rutile-type TiO$_{2}$(110) slab with 7.8 HCl per nm² adsorbed on its originally bare surface, in-plane supercell area: 1.15 nm2 | r²SCAN+rVV10 (remark: a rebuilt layer, which a real surface needn't reach; from a provisional projection; sensitive to the slab's thickness) | mean ICOHP of the intact back bonds to Ti before the modification (surface O bonded to 1 H of the added atoms) -6.06 eV | mean ICOHP of the intact back bonds to Ti after the modification (surface O bonded to 1 H of the added atoms) -4.15 eV